Calculated properties

gaseous SeMe(NCO), name: (isocyanato)(methyl)selenium | G0W0@ωB97X-D3(BJ)//ωB97X-D3(BJ) | electron binding energy of occupied level 7, numbered downward from the highest with degenerate levels taken together 16.0 eV | electron binding energy of occupied level 8, numbered downward from the highest with degenerate levels taken together 16.5 eV | electron binding energy of occupied level 9, numbered downward from the highest with degenerate levels taken together 17.5 eV